Q: What does DFT-r2SCAN give for Bi$_2$CdO$_6$ [P321, no. 150]?
A: The hole effective mass in the ab plane is 6.6 m_0 and the hole effective mass along the c axis is 6.5 m_0.

Task: estimate the DFT-r2SCAN result for Rb2NaTlF6 [Fm-3m].
Answer: mean Bader atomic volume of rubidium 25.6 Å^3, mean Bader atomic volume of sodium 7.6 Å^3, mean Bader atomic volume of thallium 14.4 Å^3 and mean Bader atomic volume of fluorine 16.1 Å^3

Q: What does DFT-r2SCAN give for Cr$_2$Pd$_9$Te [P4/mmm, no. 123]?
A: The G-modulus is 41.7 GPa, the E-modulus is 115 GPa, the Poisson's ratio σ is 0.38, the crystal density is 10.7 g/cc, the bulk modulus (K) is 159 GPa and the universal anisotropy factor A$_U$ is 1.1.

Q: What does DFT-r2SCAN give for ErPdGa$_2$ [Cmcm, no. 63]?
A: The V$_{zz}$ at the Pd nucleus is -3.92 ×10²¹ V/m², the η of the EFG at Pd is 0.94, the Pd quadrupolar coupling magnitude is 62.5 MHz, the highest NQR transition frequency for Pd is 16.7 MHz, the V$_{zz}$ at the Ga nucleus is 3.79 ×10²¹ V/m² and the η of the EFG at Ga is 0.25.